Computed values

Calculations on Sc₄Au₃Zn (space group No. 166) with DFT-r2SCAN yield a mean Bader effective charge Q_B of Sc of 1.61 e, a mean Bader effective charge Q_B of Au of -1.87 e and a mean Bader effective charge Q_B of Zn of -0.84 e.
With DFT-r2SCAN, we obtain for Zr2Cu4As5 (space group I4/mmm) a mean Bader effective charge Q_B of Zr of 1.68 e, a mean Bader effective charge Q_B of Cu of 0.20 e and a mean Bader effective charge Q_B of As of -0.83 e.
Calculations on Ti3Ru2Au (space group P4/mmm) with DFT-r2SCAN yield a mean Bader effective charge Q_B of Ti of 1.43 e, a mean Bader effective charge Q_B of Ru of -1.51 e and a mean Bader effective charge Q_B of Au of -1.27 e.
With DFT-r2SCAN, we obtain for WPd₁₂In₃ (space group No. 123) a mean Bader effective charge Q_B of W of 1.17 e, a mean Bader effective charge Q_B of Pd of -0.30 e and a mean Bader effective charge Q_B of In of 0.82 e.
Calculations on RbCuMgSe₂ (space group No. 67) with r2SCAN+rVV10 yield a mean Bader effective charge Q_B of Rb of 0.82 e, a mean Bader effective charge Q_B of Cu of 0.22 e, a mean Bader effective charge Q_B of Mg of 1.64 e and a mean Bader effective charge Q_B of Se of -1.34 e.
Calculations on FeGeOTe (space group No. 129) with DFT-r2SCAN yield a mean Bader effective charge Q_B of Fe of 1.36 e, a mean Bader effective charge Q_B of Ge of 0.33 e, a mean Bader effective charge Q_B of O of -1.30 e and a mean Bader effective charge Q_B of Te of -0.38 e.
With r2SCAN+rVV10, we obtain for K₂LiTlSb₂ (space group No. 72) a mean Bader effective charge Q_B of K of 0.76 e, a mean Bader effective charge Q_B of Li of 0.87 e, a mean Bader effective charge Q_B of Tl of 0.03 e and a mean Bader effective charge Q_B of Sb of -1.21 e.
With DFT-r2SCAN, we obtain for RuAgZn2 (space group P4/mmm) a mean Bader effective charge Q_B of Ru of -0.43 e, a mean Bader effective charge Q_B of Ag of -0.22 e and a mean Bader effective charge Q_B of Zn of 0.33 e.
With r2SCAN+rVV10, we obtain for SrIn₂SnCl₆ (space group No. 146) a mean Bader effective charge Q_B of Sr of 1.62 e, a mean Bader effective charge Q_B of In of 0.78 e, a mean Bader effective charge Q_B of Sn of 1.34 e and a mean Bader effective charge Q_B of Cl of -0.75 e.
Calculations on RbKAgH₃ (space group No. 11) with DFT-r2SCAN yield a mean Bader effective charge Q_B of Rb of 0.80 e, a mean Bader effective charge Q_B of K of 0.80 e, a mean Bader effective charge Q_B of Ag of 0.06 e and a mean Bader effective charge Q_B of H of -0.55 e.
With r2SCAN+U+rVV10, we obtain for WSF₄ (space group No. 29) a mean Bader effective charge Q_B of W of 2.94 e, a mean Bader effective charge Q_B of S of -0.38 e and a mean Bader effective charge Q_B of F of -0.64 e.
With r2SCAN+rVV10, we obtain for β-UO₂(OH)₂ a mean Bader effective charge Q_B of U of 3.09 e, a mean Bader effective charge Q_B of O of -1.09 e and a mean Bader effective charge Q_B of H of 0.64 e.